Simulation summary

full-Heusler AlAu2Sc, cadmium-on-aluminum substitution, substituted fraction x = 1/8
functional: PBEsol
density of states within about 0.4 eV of the Fermi energy: 0.431 states/eV per atom

ordered Cd0.5Zn0.5S0.25Se0.75 in Amm2, No. 38, gallium-on-cadmium substitution, substituted fraction x = 1/8
functional: r²SCAN
length of lattice vector a: 4.087 Å
b: 8.240 Å
cell parameter along the c axis: 11.76 Å
average of the 4 shortest interatomic distances from the doping site: 2.500 Å
volumetric strain based on volume per atom: -0.117 %

Lu2Si2O7 in P21/m, neutral O vacancy (site 1 of 5), 44-atom cell, from the pure elements
functional: r2SCAN+rVV10
defect formation enthalpy ΔHf: 6.18 eV

W in Pm-3n, No. 223, substitutional zinc (12-fold site), substituted fraction x = 1/32
functional: LDA
density of states within about 0.4 eV of the Fermi energy: 0.471 states/eV per atom